Simulation summary

When monoclinic Fe2 Na4 O5 (space group P2_1/c) is calculated with r2SCAN+U, the magnetic moment is 0.00 μB per atom.
When Fe2CoPt2 (space group C2/m) is calculated with r²SCAN, the mean Bader basin volume (Fe) is 10.3 Å³, the mean Bader basin volume (Co) is 11.0 Å³ and the mean Bader basin volume (Pt) is 17.7 Å³.
When orthorhombic Sn1 Ti2 Zn5 (space group Pbam) is calculated with r²SCAN, the elastic constant (C44) is 75.0 GPa, the elastic constant (C55) is 78.8 GPa and the elastic constant (C66) is 55.4 GPa.
When triclinic F6 Os1 Pb1 (space group P-1) is calculated with r²SCAN, the electron density of states mass is 18 m_e, the effective density of conduction states at 300 K is 1.9e+21 per cm³, the distance to the next conduction band of its spin is 0.00 eV, the hole mass is 14 m_e, the hole density of states mass is 12 m_e and the effective density of valence states at 300 K is 1.1e+21 per cm³.
When tetragonal Ni1 O6 Sn1 Ta1 (space group P4_2nm) is calculated with r2SCAN+U, the sizes of spin moments (with spin-orbit coupling, Ni) is 1.14 μB and the net spin moment (with spin-orbit coupling) is 1.00 μB per formula unit.
When cubic F6 Fr2 Na1 Sb1 (space group Fm-3m) is calculated with r²SCAN, the electron density of states mass is 10 m_e, the effective density of conduction states at 300 K is 8.4e+20 per cm³, the distance to the next conduction band is 0.00 eV, the hole mass is 6.0 m_e, the hole density of states mass is 16 m_e and the effective density of valence states at 300 K is 1.7e+21 per cm³.
When Ca3Au (space group P21/m) is calculated with r²SCAN, the mean Bader charge (Ca) is 0.89 e and the mean Bader charge (Au) is -2.68 e.
When Sr2MgUS5 (space group Cmc21) is calculated with r²SCAN, the hole mass (along a) is 0.65 m_e, the hole mass (along c) is 4.0 m_e and the hole mass (along b) is 45 m_e.